Formula; Symmetry; System; Theory; Remark; Result
ReSnS4; C2/m, no. 12; lattice parameters set to SnReSe4 values; r²SCAN; -; net magnetic moment μ 0.5 μB per atom
LiRbSe; P4/nmm, no. 129; -1.2% strain applied along the [100] axis; PET-OMat-S+D3(BJ) (machine-learned potential); without LO-TO splitting; highest phonon wavenumber at q = 0 (without LO–TO splitting) 362 cm^-1
Hg3CdS2Se2; Cmm2; -; GGA-PBEsol; -; cell volume per atom 27 A^3/atom
MgZrIrRh; P-42m; -; HSE; -; calculated band gap 0.0 eV